NbSbBr (P3m1, no. 156), -1% biaxial strain in the (0001) plane / vdW-DF-cx / density of states within about 0.2 eV of the Fermi energy: 0.614 states/eV per atom / average vF: 3.829 10⁵ m/s / energy difference ΔE with respect to the unstrained lattice: 2.204 meV/atom / average in-plane stress (tensile positive): -1.738 GPa
Te (Pm-3m, no. 221), +1.12% shear strain between [100] and [001] / DFT-LDA / density of states within about 0.2 eV of the Fermi energy: 0.535 states/eV per atom / average vF: 16.28 10⁵ m/s / energy difference ΔE with respect to the unstrained lattice: -0.015 meV/atom / τ_shear: 0.013 GPa